At the r²SCAN+D3(BJ) level, ScIn3Ga4O12 (space group C2/m) (remark: doubtful) shows a harmonic average of the effective mass of holes over crystal directions of 3.234 m_0.
According to PET-MAD-S 1.6 (machine-learned potential), a substitutional lead impurity at the gallium site in Rh2Ga2Ge (space group P-3m1) (1 in every 12 substituted) has a substitution energy of 1.11 eV.
At the SevenNet-l3i5+D3(BJ) (machine-learned potential) level, TaAsO5 (space group P4/n) shows a Voigt–Reuss–Hill shear modulus of 58.24 GPa, a VRH Young's modulus of 136.6 GPa, a C11 of 171.3 GPa, a C12 of -25.87 GPa, a C13 of 43.21 GPa and a C33 of 181.4 GPa.
At the PBEsol level, a substitutional silicon impurity at the arsenic site (site 6 of 6) in GaAlBAs3 (space group Pm) (1 in every 24 substituted) shows an a of 6.659 Å, a lattice parameter b of 3.737 Å, a cell length c of 9.327 Å, an average distance from the dopant site to its 2 nearest neighbors of 2.066 Å and a volume change per atom of -0.384 %.
At the HISS level, Ga5Al3As8 (space group P-4m2) shows a calculated largest eigenvalue gap in the neighborhood of the Fermi level of 2.212 eV and a calculated energy separation between the highest filled and lowest empty states of 2.212 eV.
According to r2SCAN, a substitutional zinc impurity at the ruthenium site in Ba2LaRuO6 (space group R-3) (1 in every 4 substituted) (remark: not the ground state) has a largest atomic spin magnetic moment of 1.621 μB.
According to MS0, BaSr2IrO6 (space group C2/m) (remark: doubtful: it includes the strain energy of another functional's geometry) has an enthalpy of mixing ΔH_mix from the C2/m end members Ba3IrO6 and Sr3IrO6 of 89.74 meV atom⁻¹.
At the optPBE-vdW level, neutral antisite nickel on the copper sublattice (site 3 of 3) in CoNi3Cu4 (space group Cmm2) (32-site supercell, all Δμ = 0 relative to the elemental phases) (remark: doubtful: it includes the strain energy of another functional's geometry) shows a defect formation energy of -0.14 eV.
According to PET-OMat-S (machine-learned potential), Hf2Ni2AlSb (space group I-42d) has a Voigt–Reuss–Hill shear modulus of 79.36 GPa, a VRH Young's modulus of 196.9 GPa, a C11 of 250.6 GPa, a C12 of 67.19 GPa, a C13 of 64.64 GPa and a C33 of 245.3 GPa.
According to rMS-RPBEl, a neutral vacant antimony site (site 1 of 4) in InAlAsSb (space group Cm) (32-site supercell, all Δμ = 0 relative to the elemental phases) (remark: doubtful: it includes the strain energy of another functional's geometry) has a defect formation energy of 2.64 eV.
According to PBEsol, a neutral Pt-on-Cu antisite (next to 7 Cu and 5 Pt) in Pt3NiCu4 (space group Amm2) (32-atom cell, from the pure elements) has a defect formation energy of 0.26 eV.
According to PBEsol, the (11-20) surface of MgSc4AgZn2 (space group R-3m) (11.9 Å film) has a vacuum work function of 3.86 eV.
At the PBEsol level, Ag2Sn (space group I4/mmm) shows a near-Fermi-level density of states (DOS, window half-width ≈ 0.2 eV) of 0.315 states/eV per atom.
At the GAM level, a neutral vacant strontium site (site 1 of 2) in Sr3VN3 (space group Cmcm) (28-site supercell, all Δμ = 0 relative to the elemental phases) (remark: doubtful: it includes the strain energy of another functional's geometry) shows a defect formation energy of 0.95 eV.
According to HSE06, salt of tartar (space group P21/c) has a calculated largest eigenvalue gap in the neighborhood of the Fermi level of 5.779 eV and a calculated energy separation between the highest filled and lowest empty states of 5.779 eV.
According to PBEsol+DMFT, Co2Ni3 (space group R-3m) has a calculated band gap of 0.00 eV.